Sn3S4 (C2/m) by r2SCAN -> r2SCAN band gap without spin-orbit coupling 0.47 eV
CsMgGaF6 (Imma) by r2SCAN -> r2SCAN band gap without spin-orbit coupling 6.79 eV
K5AsS4F2 (Amm2) by r2SCAN -> r2SCAN band gap without spin-orbit coupling 2.36 eV
Bi2In4S9 (P-3c1) by r2SCAN -> r2SCAN band gap without spin-orbit coupling 1.58 eV
CuScOS (P222_1) by r2SCAN -> r2SCAN band gap without spin-orbit coupling 1.63 eV
C12H21NO (P21) by r2SCAN -> r2SCAN band gap without spin-orbit coupling 4.21 eV
Tl2CdSnTe4 (I-42m) by r2SCAN -> r2SCAN band gap without spin-orbit coupling 0.55 eV
K3AcNb2O8 (P-3m1) by r2SCAN -> r2SCAN band gap without spin-orbit coupling 4.74 eV